| Formula | Space group | System | Theory | Remark | E_f [eV] |
|---|---|---|---|---|---|
| Mg2ZnN2 | C2/m | neutral Mg_Zn, 40-atom supercell, referenced to the pure elements | r²SCAN+rVV10 | - | -0.93 |
| ordered W0.625Mo0.375 | P4/mmm | neutral V_W (site 2 of 3), Mo-rich limit, 32-atom supercell | r²SCAN+rVV10 | - | 3.75 |
| MgAc2O4 | I4/mmm | neutral V_Ac, 35-atom supercell, referenced to the pure elements | HSE06 hybrid DFT | doubtful: it includes the strain energy of another functional's geometry | 13.12 |
| TiRhPdGa | I-4m2 | neutral V_Ga, 32-atom supercell, referenced to the pure elements | DFT (PBEsol) | - | 2.36 |
| CdHg5SeTe5 | P1 | neutral V_Te (site 5 of 5), 24-atom supercell, referenced to the pure elements | r2SCAN meta-GGA | - | 1.17 |
| ordered In0.5Ga0.5P0.5Sb0.5 | I212121 | neutral P_Ga, 32-atom supercell, referenced to the pure elements | HSE06 hybrid DFT | doubtful: it includes the strain energy of another functional's geometry | 2.56 |
| MgScS2 | R-3m | neutral S interstitial, 28-atom cell, from the pure elements | MACE-MPA-0 (machine-learned potential) | - | 1.62 |
| WCoPt | Imm2 | neutral W_Pt, 27-atom supercell, referenced to the pure elements | DFT-LDA | doubtful: it includes the strain energy of another functional's geometry | 1.15 |
| Cu3TaS3Te | R3m | neutral Ta_i, 32-atom supercell, referenced to the pure elements | r2SCAN meta-GGA | - | 3.66 |
| Ta5Si3N | P63/mcm | neutral V_Ta (8-fold site), 36-atom supercell, referenced to the pure elements | DFT (PBEsol) | - | 1.50 |
| La4PdSn3 | Pmm2 | neutral Sn vacancy (site 3 of 3), 32-atom cell, from the pure elements | r²SCAN+SOC | doubtful: it includes the strain energy of another functional's geometry | 2.22 |
| Ru3Pt2 | I4/mmm | neutral Pt vacancy, 25-atom cell, Pt-rich | SevenNet-0 (machine-learned potential) | - | 1.18 |
| AlB4P3As2 | R3m | neutral Al_B (site 4 of 4), 70-atom supercell, referenced to the pure elements | r²SCAN+D4 | - | -0.20 |
| ordered Cd0.8Hg0.2S0.2Se0.8 | Imm2 | neutral V_Se (site 3 of 4), 30-atom supercell, referenced to the pure elements | r2SCAN meta-GGA | - | 2.98 |
| InGa2AlP4 | Amm2 | neutral Al-on-In antisite (site 1 of 2), 32-atom cell, from the pure elements | MACE-MPA-0 (machine-learned potential) | - | -0.88 |
| ThIrSi3 | I4mm | neutral H_i, 25-atom supercell, referenced to the pure elements | r²SCAN+SOC | - | 0.99 |
| Engel's salt (KMgH9C2O10) | - | neutral V_O (site 4 of 5), 46-atom supercell, referenced to the pure elements | SevenNet-l3i5 (machine-learned potential) | - | 4.51 |
| MgLaPt4Al2 | R-3m | neutral La_Mg, 32-atom supercell, referenced to the pure elements | DFT (PBEsol) | - | 2.16 |
| Ca2RuPt3Si4 | P-4m2 | neutral Ru_Pt (5-fold site), 30-atom supercell, referenced to the pure elements | MS-B86bl | doubtful: it includes the strain energy of another functional's geometry | 1.39 |
| Y3AgAl3Ge2 | P31m | neutral V_Y, 27-atom supercell, referenced to the pure elements | r2SCAN meta-GGA | - | 2.67 |
| In2Al5As4Sb3 | Cm | neutral As_Al (site 4 of 5), 42-atom supercell, referenced to the pure elements | r2SCAN meta-GGA | - | 2.10 |
| half-Heusler YPdBi | - | neutral V_Bi, 24-atom supercell, referenced to the pure elements | optB88-vdW | doubtful: it includes the strain energy of another functional's geometry | 3.46 |
| TaIr5 | Cmmm | neutral V_Ir (site 2 of 3), Ta-rich limit, 36-atom supercell | PET-MAD-S 1.6 (machine-learned potential) | - | 1.66 |
| In3Al3P2Sb4 | P1 | neutral V_P (next to 3 Al and 1 In), 24-atom supercell, referenced to the pure elements | DFT-LDA | doubtful: it includes the strain energy of another functional's geometry | 2.94 |
| HfZr2SnSe8 | P-3m1 | neutral Sn_Hf, 48-atom supercell, referenced to the pure elements | rVV10 | - | 3.26 |
| Ga8Te3Se5 | Pm | neutral Se-on-Te antisite (site 2 of 3), 32-atom cell, from the pure elements | TM | doubtful: it includes the strain energy of another functional's geometry | -0.57 |
| Ba4SrGaAl5 | P-6m2 | neutral V_Ba (16-fold site), 44-atom supercell, referenced to the pure elements | DFT (PBEsol) | - | 1.62 |
| In2Al2PAs3 | Amm2 | neutral As vacancy (site 1 of 2), 32-atom cell, from the pure elements | MACE-MPA-0 (machine-learned potential) | - | 2.42 |
| YPtPdIn | P-3m1 | neutral Y_In (next to 6 Pd), 32-atom supercell, referenced to the pure elements | SevenNet-l3i5 (machine-learned potential) | - | -0.16 |
| In2Al4N5As | P3m1 | neutral V_Al (site 2 of 4), 48-atom supercell, referenced to the pure elements | r²SCAN+D4 | doubtful | 0.54 |
| Hf2ZrNbS8 | Pm | neutral S vacancy (site 1 of 8), 24-atom cell, from the pure elements | r2SCAN meta-GGA | doubtful: it includes the strain energy of another functional's geometry | 3.35 |
| ScHf3N2 | P-3m1 | neutral V_N (next to 4 Hf and 2 Sc), 36-atom supercell, referenced to the pure elements | MACE-MPA-0 (machine-learned potential) | - | 4.11 |